crystal & symmetry & case & method & result \\
\hline
3R-TaS$_2$ & - & +2% (0001) biaxial strain & HSE06+D3(BJ) & DOS near E$_F$ (about ±0.2 eV) 0.622 states/eV per atom; mean Fermi speed 3.293 10⁵ m/s; energy relative to the unstrained structure 13.27 meV atom⁻¹; mean in-plane stress (negative in compression) 5.669 GPa \\
Ta3Mo2 & R-3m & - & DFT-HSE06 & DOS near E$_F$ (about ±0.2 eV) 0.549 states/eV per atom; isotropic shear modulus μ (Hill approximation) 85.76 GPa; Young's modulus (Voigt–Reuss–Hill average) 229.5 GPa; second-order elastic constant C$_{11}$ 330.1 GPa; second-order elastic constant C$_{12}$ 190.4 GPa; second-order elastic constant C$_{13}$ 192.7 GPa \\
CuPS & Pmn2$_1$ & - & DFT-r2SCAN & DOS near E$_F$ (about ±0.2 eV) 0.333 states/eV per atom \\
CaRhSiN & P4/nmm & - & DFT-r2SCAN & DOS near E$_F$ (about ±0.2 eV) 0.139 states/eV per atom \\
Mo$_2$Ru$_3$Ag$_3$ & Amm2 & - & r²SCAN+SOC & DOS near E$_F$ (about ±0.2 eV) 0.644 states/eV per atom \\
In$_4$NAs$_3$ & R3m & -2.4% (0001) biaxial strain & DFT-r2SCAN & DOS near E$_F$ (about ±0.2 eV) 0.093 states/eV per atom; energy relative to the unstrained structure 11.42 meV atom⁻¹; mean in-plane stress (negative in compression) -3.130 GPa \\
TlGaPAs & R3m & lattice parameters set to InGaPAs values & DFT-r2SCAN & DOS near E$_F$ (about ±0.2 eV) 0.022 states/eV per atom \\
A15 Nb$_3$Si & - & - & MS-PBEl & DOS near E$_F$ (about ±0.2 eV) 1.298 states/eV per atom \\
MoPt2-type VPt2 & Immm & -2.25% biaxial strain in the (010) plane, other dimensions held & DFT (LDA) & DOS near E$_F$ (about ±0.2 eV) 0.641 states/eV per atom; mean Fermi speed 4.991 10⁵ m/s \\
ordered Ge$_{0.5}$Si$_{0.5}$MoSb & P$\bar{4}$m2 & - & DFT-r2SCAN & DOS near E$_F$ (about ±0.2 eV) 0.665 states/eV per atom; direction-averaged ω$_p$ 3.112 eV; ab-plane unscreened plasma frequency 3.427 eV; intraband plasma energy for polarisation parallel to the c axis 2.358 eV; directionally averaged resistivity–mean free path product 16.86 10⁻¹⁶ Ω m²; basal-plane ρλ 13.80 10⁻¹⁶ Ω m² \\
CdI2-type HfTe$_2$ & - & at a pressure of 1 GPa & rev-vdW-DF2 & DOS near E$_F$ (about ±0.2 eV) 0.229 states/eV per atom; mean Fermi speed 4.145 10⁵ m/s \\
LaCaSi4 & P6/mmm & - & DFT-r2SCAN & DOS near E$_F$ (about ±0.2 eV) 0.484 states/eV per atom; direction-averaged ω$_p$ 4.798 eV; ab-plane unscreened plasma frequency 5.430 eV; intraband plasma energy for polarisation parallel to the c axis 3.175 eV; directionally averaged resistivity–mean free path product 14.57 10⁻¹⁶ Ω m²; basal-plane ρλ 11.68 10⁻¹⁶ Ω m² \\